## Ba2YAlSe5 [P-1]
r2SCAN+rVV10 results
second-order elastic constant C$_{24}$: 0.3 GPa
second-order elastic constant C$_{25}$: -0.9 GPa
second-order elastic constant C$_{26}$: 4.3 GPa
second-order elastic constant C$_{34}$: 0.2 GPa
second-order elastic constant C$_{35}$: -2.9 GPa
second-order elastic constant C$_{36}$: 2.7 GPa

## BFeHKO₉P₂ [#14]
HSE results
computed direct gap E$_{g}$^dir: 4.19 eV

## Sr$_{2}$AgBiS$_{4}$ [P2/m, no. 10]
r2SCAN+rVV10 results
second-order elastic constant C$_{44}$: 28.9 GPa
second-order elastic constant C$_{55}$: 30.3 GPa
second-order elastic constant C$_{66}$: 29.6 GPa
second-order elastic constant C$_{15}$: -9.8 GPa
second-order elastic constant C$_{25}$: 6.3 GPa
second-order elastic constant C$_{35}$: -0.3 GPa

## SrZn$_{2}$Ga$_{6}$ [P4/mmm, no. 123]
r²SCAN results
unsigned quadrupole coupling constant (QCC) of Zn: 11.3 MHz
max. NQR freq. (Zn): 3.39 MHz

## MgRuIn [Cmcm, no. 63]
r²SCAN results
unscreened Drude plasma energy: 3.58 eV
lowest of the three principal unscreened plasma energies: 3.18 eV
first (lowest) plasmon energy: 15.36 eV
solar absorptance α$_{s}$ (opaque): 52 %
daylight transmission at 10 nm thickness: 25 %
width of the hyperbolic frequency range: 0.00 eV

## Y$_{6}$PtTe$_{2}$ [P$\bar{6}$2m, no. 189]
r2SCAN+rVV10 results
average Bader charge of Y: 1.13 e
average Bader charge of Pt: -3.01 e
average Bader charge of Te: -1.88 e

## stannic sulfide (SnS$_{2}$) [R$\bar{3}$m, no. 166]
r2SCAN+SOC results
hole-band spin splitting: 0.00 meV
coefficient α of the SOC-induced valence-band spin splitting: 0.00 eV Å
CB spin splitting: 0.00 meV
spin-splitting coefficient α for conduction electrons: 0.00 eV Å

## TaNiRh$_{2}$ [P4/mmm, no. 123]
r²SCAN results
V$_{zz}$(Ta): -2.43 ×10²¹ V/m²
EFG asymmetry (Ta): 0.00
unsigned quadrupole coupling constant (QCC) of Ta: 186 MHz
max. NQR freq. (Ta): 40.0 MHz
V$_{zz}$(Ni): -1.29 ×10²¹ V/m²
EFG asymmetry (Ni): 0.00